{"formula": "Sr3UO6", "sg": "P21/c", "xc": "DFT-r2SCAN", "bulk modulus divided by modulus of rigidity": 2.25, "longitudinal sound velocity [km/s]": 5.14, "transverse speed of sound [km/s]": 2.71, "average elastic wave velocity vm [km/s]": 3.03, "ΘD [K]": 357, "minimum lattice contribution to the thermal conductivity [W/(m K)]": 0.92}
{"formula": "tetragonal La2MnPd3Sn4", "sg": "P-4m2, no. 115", "xc": "DFT-r2SCAN", "Pd 4d electron count per atom (filled states)": 9.3, "centroid of the occupied Pd 4d PDOS (EF = 0) [eV]": -3.36, "Sn 5s electron count per atom (filled states)": 1.4, "centroid of the occupied Sn 5s PDOS (EF = 0) [eV]": -7.65, "Sn 5p electron count per atom (filled states)": 2.9, "centroid of the occupied Sn 5p PDOS (EF = 0) [eV]": -2.75}